compound & functional & remark & result \\
\hline
Fd-3m LaRu2(111) on P3121 AlPO4(0001) & r2SCAN+rVV10 with HSE06 band edges & this method failed a lab check: a barrier's change between two metals on one substrate & electron barrier 2.58 eV; hole barrier 5.26 eV \\
holmium deposited on gallium phosphide (110) & r2SCAN meta-GGA & - & interface energy -3.41 J/m² \\